H interstitial in amorphous InGaZnO4 (cooling rate 3 K/ps), simulation cell of 168 atoms, sample ID 6 by HISS (remark: a learned potential made the glass; the activation energy is too high, to judge by measurements) -> macroscopic migration barrier, highest saddle on the easiest long-range path minus deepest-site energy, q = +1 1.63 eV
interstitial H in amorphous In-Sn-Zn oxide (In:Sn:Zn = 1:1:1), 150-atom sample no. 1 by HSE (remark: a learned potential made the glass; the activation energy is too high, to judge by measurements on In-Ga-Zn oxides) -> macroscopic migration barrier, highest saddle on the easiest long-range path minus deepest-site energy, q = +1 1.64 eV